First-principles data

We ran PBEsol at r2SCAN's lattice on C on O's site next to Ti on Hf's site in HfO2 in Pca21 (charge -2, at a 4-fold site of O, C1 symmetry, local vibrational mode: the only one, mainly a stretch of Ti-C) (remark: its lab check passed, but had no case like this) and found that its harmonic wavenumber is 867 1/cm.

We ran PBEsol at r2SCAN's lattice on the H_i–S_C center in 4H-carborundum in P63mc (4H polytype, charge +1, Cs symmetry, local vibrational mode: the highest of 3, mainly a stretch of Si-H) and found that its harmonic wavenumber is 2057 1/cm.